First-principles data

Q: What does r2SCAN+rVV10 shifted to the HSE06 gap give for Cs2In2Bi2O (C2/m, #12)?
A: The long-wavelength refractive index is 3.11, the optical dielectric constant is 9.66, the real part of the complex refractive index at 589 nm is 3.86, the optical anisotropy Δn in the long-wavelength limit is 0.837, the birefringence Δn at 589 nm is 1.788 and the photon energy hν at the 1 per micron onset of direct absorption is 0.98 eV.

Task: estimate the r2SCAN shifted to the HSE06 gap result for Sr4PtZr3O12 (P-1, #2).
Answer: long-wavelength refractive index 2.07, optical dielectric constant 4.28, real part of the complex refractive index at 589 nm 2.12, optical anisotropy Δn in the long-wavelength limit 0.014, birefringence Δn at 589 nm 0.015 and Abbe value 31

Task: estimate the r2SCAN shifted to the HSE06 gap result for MnGa2S4 (Pm, #6).
Answer: long-wavelength refractive index 2.34, optical dielectric constant 5.46, real part of the complex refractive index at 589 nm 2.46, optical anisotropy Δn in the long-wavelength limit 0.040, birefringence Δn at 589 nm 0.035 and photon energy hν at the 1 per micron onset of direct absorption 3.12 eV

Q: What does r2SCAN+rVV10 shifted to the HSE06 gap give for Rb2AgInBr6 (P21/c)?
A: The long-wavelength refractive index is 1.98, the optical dielectric constant is 3.92, the real part of the complex refractive index at 589 nm is 2.11, the optical anisotropy Δn in the long-wavelength limit is 0.010, the birefringence Δn at 589 nm is 0.020 and the photon energy hν at the 1 per micron onset of direct absorption is 2.53 eV.